Simulation summary

compound & symmetry & system & theory & remark & result \\
\hline
COOH adsorbed on TiN(100) exposing both N and Ti atoms & - & - & r2SCAN+rVV10//rev-vdW-DF2 & the same calculation in rev-vdW-DF2 missed its lab check & E_form (ref. H2O(g), CH4(g), H2(g)) 1.43 eV \\
CHCHCHC on I/Rh(111) at an I precoverage of 3.0 atoms/nm² & - & simulation cell of 1.01 nm² in the surface plane & RPBE//rev-vdW-DF2 & the same calculation in rev-vdW-DF2 missed its lab check on clean surfaces & reaction energy of formation from gaseous CH4 and gaseous H2 5.51 eV; ΔE_ads relative to the clean surface (positive = weaker adsorption) 0.25 eV \\
cyclo[C(C(CH2)2)CH(O)CHC(C)CHCH]/Ru(0001) adsorption system & - & - & optB88-vdW//rev-vdW-DF2 & the same calculation in rev-vdW-DF2 missed its lab check & E_form (ref. CH4(g), H2O(g), H2(g)) 8.65 eV \\
Mo(NO) adsorbed on Mo(321) & - & - & optB88-vdW//rev-vdW-DF2 & the same calculation in rev-vdW-DF2 missed its lab check; a ligand is bound by another atom than usual; some starts fell apart, so it may be short-lived & E_form using solid Mo and NH3, H2O and H2 gases as references 0.78 eV \\
near-interface Zn_Al in an a-Al2O3/a-InGaZn4O7 stack & - & 0.9 Å into the amorphous Al2O3 from interface 1, at a site bonded to 4 O, Fermi level at the VBM of amorphous InGaZn4O7, against hcp Zn and fcc Al & HISS & one site in one model; a hybrid's energy for a metal is a doubtful reference; not checked against measurements & formation energy (q = 0) 6.24 eV; formation energy (q = -1) 7.36 eV \\
adsorbed RuO3(OH) on Al-terminated RuAl(100) & - & - & r2SCAN+rVV10//rev-vdW-DF2 & the same calculation in rev-vdW-DF2 missed its lab check & formation energy E_f with respect to solid ruthenium and gaseous H2O and H2 -1.87 eV \\
Ta(NH2)I3 adsorbed on the nitrogen-terminated (10-11) face of epsilon-phase TaN & - & - & RPBE//rev-vdW-DF2 & the same calculation in rev-vdW-DF2 missed its lab check; some starts fell apart, so it may be short-lived & E_form using solid Ta and HI, NH3 and H2 gases as references -5.40 eV \\
CHCHCHCHC on Si-terminated tetragonal MoSi2(112) & - & - & optB88-vdW//rev-vdW-DF2 & the same calculation in rev-vdW-DF2 missed its lab check; the surface itself rearranges & reaction energy of formation from gaseous CH4 and gaseous H2 5.04 eV \\
CH3C(C)N adsorbed on NiAl(110) exposing both Al and Ni atoms & - & - & optB88-vdW//rev-vdW-DF2 & the same calculation in rev-vdW-DF2 missed its lab check & E_form (ref. CH4(g), NH3(g), H2(g)) 3.83 eV \\
substitutional N at the O site in a-InGaZnO with In:Ga:Zn = 2:2:1 & - & O site, originally CN = 3 with r(O–In) = 2.04, 2.06, 2.07 Å, EC − EF = 0, w.r.t. ½N2 and ½O2 & HSE06 (relaxed in HSE06) & a learned potential made the glass; not checked against measurements, and a related check on crystals missed; one site in one model & defect formation energy, q = +1 5.91 eV; defect formation energy, q = 0 4.86 eV; defect formation energy, q = -1 3.72 eV \\
CH2CHCH2NC on Ni-terminated δ-Ni2Si(100), axes b < a < c & - & - & RPBE//rev-vdW-DF2 & the same calculation in rev-vdW-DF2 missed its lab check & E_form (ref. CH4(g), NH3(g), H2(g)) 5.71 eV \\
H/C54-TiSi2(111) (Si-terminated, 18.4 preadsorbed Si/nm²) & - & simulation cell of 1.36 nm² in the surface plane & optB88-vdW//rev-vdW-DF2 & the same calculation in rev-vdW-DF2 missed its lab check on clean surfaces; the surface itself rearranges; the layer rearranges into a lower form than its reference; an adsorbed state may be short-lived; the layer is metastable & energy of formation from H2(g) -1.19 eV; ΔE_ads relative to the clean surface (positive = weaker adsorption) -0.94 eV \\
SiF3 adsorbed on the W(110) surface & - & - & rev-vdW-DF2 & this method missed its lab check & E_form (ref. HF(g), SiH4(g), H2(g)) -5.04 eV \\
SiF2CH3 adsorbed at the Si-terminated (011) face of MnP-structured RhSi, with axes b < a < c & - & - & RPBE//rev-vdW-DF2 & the same calculation in rev-vdW-DF2 missed its lab check & formation energy ΔEf with respect to gaseous CH4, SiH4, HF and H2 -2.18 eV \\
CHNH2 adsorbed on the Cu(111) surface & - & - & optB88-vdW//rev-vdW-DF2 & the same calculation in rev-vdW-DF2 missed its lab check & E_form (ref. CH4(g), NH3(g), H2(g)) 2.02 eV \\
O-O dimer formed by self-trapped holes (peroxide, defect charge +2) in an amorphous oxide with cation ratio In:Ga:Zn = 1:1:2 & - & on atoms within a few Å of an O site at the VBM, initially bonded to Zn (1.82 Å), Zn (1.91 Å) and In (2.14 Å), EF at the CBM, relative to the defect-free film & HSE06 (relaxed in HSE06) & a learned potential made the glass; not checked against measurements, and a related check on crystals missed; one site in one model & defect formation energy, q = +2 3.63 eV \\
CNH2 adsorbed on Ni/Si-terminated NiSi(010) (axes b < a < c) & - & - & optB88-vdW//rev-vdW-DF2 & the same calculation in rev-vdW-DF2 missed its lab check & E_form (ref. CH4(g), NH3(g), H2(g)) 1.17 eV \\
CCOH adsorbed on the Ir(211) surface & - & - & optB88-vdW//rev-vdW-DF2 & the same calculation in rev-vdW-DF2 missed its lab check & E_form (ref. CH4(g), H2O(g), H2(g)) 2.12 eV \\
interstitial-type H defect near the boundary of non-crystalline HfO2 on non-crystalline InGa3Zn2O8 & - & site in a-InGa3Zn2O8 at 1.4 Å from interface no. 1, bound to 1 O in the +1 state and to 1 In plus 1 Zn in the -1 state, Fermi energy at the a-InGa3Zn2O8 valence band edge, vs. H2 molecules & HSE06 & one site in one model; includes a wider rearrangement of the stack; not checked against measurements & formation energy (q = -1) 3.99 eV \\
fluorine substituting for oxygen in amorphous InGaZnO4 with a low density of 4.75 g/cm³ & - & threefold O site in the pristine host with Ga at 1.82 Å and In at 2.07 and 2.17 Å, EF = EC, ½F2 and ½O2 as references & HSE06 (relaxed in HSE06) & a learned potential made the glass; not checked against measurements; one site in one model & defect formation energy, q = +1 -0.42 eV; defect formation energy, q = -1 -0.65 eV \\
adsorbed AlFI on Al-terminated Al3Ti(110) & - & - & RPBE//rev-vdW-DF2 & the same calculation in rev-vdW-DF2 missed its lab check & E_form using solid Al and HF, HI and H2 gases as references -3.10 eV \\
N on O's site in amorphous In-Ga-Zn oxide (In:Ga:Zn = 2:1:3) & - & at an O site originally bonded to Zn at 1.98 Å, Zn at 2.02 Å, In at 2.07 Å, In at 2.23 Å, Fermi level at the conduction band minimum, against ½N2 and ½O2 & HISS & a learned potential made the glass; not checked against measurements, and a related check on crystals missed; one site in one model & defect formation energy, q = +1 6.69 eV; defect formation energy, q = -1 3.86 eV \\
titanium & P63/mmc, No. 194 & neutral vacancy (VTi) & PBEsol on r2SCAN geometries & not checked against measurements & E_form 2.22 eV \\
CH3N(C)CHCH2 adsorbed on CoAl(110) exposing both Al and Co atoms & - & - & r2SCAN+rVV10//rev-vdW-DF2 & the same calculation in rev-vdW-DF2 missed its lab check; the slab's lower magnetic state isn't used & E_form (ref. CH4(g), NH3(g), H2(g)) 4.37 eV \\
V_O near the interface of SiO2 and Si3N4, with SiO2 on top & - & layer: amorphous SiO2, distance from interface 1: 1.5 Å, bonded atoms: 2 Si, Fermi level: VBM of a-Si3N4, reference: O2 molecules & HISS & one site in one model; includes a wider rearrangement of the stack; not checked against measurements & formation energy (q = 0) 5.35 eV \\
Mo(NH3)Br2(ads) on β-Mo2N(001) (Mo/N-term.) & - & - & optB88-vdW//rev-vdW-DF2 & the same calculation in rev-vdW-DF2 missed its lab check; some starts fell apart, so it may be short-lived & E_form using solid Mo and HBr, NH3 and H2 gases as references -4.33 eV \\
chlorine interstitial (Cl_i) in amorphous In2O3 & - & at a site hosting a chloride anion at q = -1, Cl coordinated to two In (2.46 Å, 2.83 Å), EF = EC, ½Cl2 reference & r2SCAN & a learned potential made the glass; not checked against measurements; one site in one model; includes a lasting rearrangement of the glass & defect formation energy, q = -1 -1.29 eV \\
C vacancy near the interface of SiO2 on 4H-SiC(11-20) & - & 3.8 Å into the 4H-SiC from interface 2, at a site bonded to 4 Si, Fermi level at the VBM of 4H-SiC, against graphite & r2SCAN & one site in one model; a nearby site is lower; a lower state of another sort isn't counted; not checked against measurements & formation energy (q = +1) 3.46 eV \\
ZnCl adsorbed on the Co(0001) surface & - & - & rev-vdW-DF2 & this method missed its lab check & formation energy E_f with respect to solid zinc and gaseous HCl and H2 -1.48 eV \\
SiH2 adsorbed on Si-terminated tetragonal WSi2(112) & - & - & RPBE//rev-vdW-DF2 & the same calculation in rev-vdW-DF2 missed its lab check & reaction energy of formation from gaseous SiH4 and gaseous H2 -0.29 eV \\
cyclo[C(CH2CH3)(O)CHCHCHCH] adsorbed on Ni(111) & - & - & optB88-vdW//rev-vdW-DF2 & the same calculation in rev-vdW-DF2 missed its lab check & E_form (ref. CH4(g), H2O(g), H2(g)) 6.14 eV \\
(O2)_i in amorphous In–Ga–Zn–O (In:Ga:Zn = 3:1:2) & - & vs. gas-phase O2, Fermi level set to the CB edge, site by a void, relaxed structure for q = 0: triplet O2, zero metal coordination on each O & DD-PBE0 & a learned potential made the glass; not checked against measurements, and a related check on crystals missed; without dispersion; one site in one model & defect formation energy, q = 0 0.77 eV; defect formation energy, q = -1 0.16 eV; defect formation energy, q = -2 0.04 eV \\